Q: What does WC give for xenon (Xe) (space group No. 229)?
A: The calculated band-gap energy is 6.36 eV.
In the lab, Xe (solid) shows a band gap of 9.28 eV (ionization to conduction band bottom).

Task: estimate the HSE06 result for LuGeSi (space group No. 63).
Answer: calculated band-gap energy 0.00 eV

Q: What does DD-PBE0 give for MgSnSb2O8 (space group No. 12)?
A: The calculated band-gap energy is 3.16 eV.

Task: estimate the r2SCAN+D3(BJ) result for C4H2N2O4 (space group No. 14) (at 6 gigapascals).
Answer: calculated band-gap energy 2.29 eV

Q: What does BEEF-vdW give for WTiSSe3 (space group No. 12)?
A: The calculated band-gap energy is 0.00 eV.

Q: What does QSGW give for Ca2ScSbO6 (space group Fm-3m)?
A: The calculated band-gap energy is 6.96 eV.

Q: What does PBEsol give for HfTi3C3Si (space group No. 160) (ε_[0001] = +0.5%, uniaxial)?
A: The calculated band-gap energy is 0.00 eV.

Task: estimate the PBEsol result for indium monosulfide (InS) (space group No. 139) (at 1.5 gigapascals).
Answer: calculated band-gap energy 0.00 eV
In the lab, InS (β, orthorhombic, Pnnm) at ambient pressure shows a band gap of 2.07 eV (indirect).